Simulation summary

C DB (three Si back bonds) with the DB atom replaced by B near the interface of SiO2 on the (0001) and (000-1) faces of 4H-SiC, in the 4H-SiC, 1.0 Å away from interface 2 with SiO2, C face (000-1) | r2SCAN meta-GGA (remark: one site in one model; one charge is only metastable; the same calculation in HSE06 missed its lab check) | ε(-1/-2) − E_VBM, 4H-SiC: 3.27 eV